Calculated properties

Zr₄ON₃ (Pm3̄m, No. 221) / r2SCAN / energy of formation -2.08 eV/atom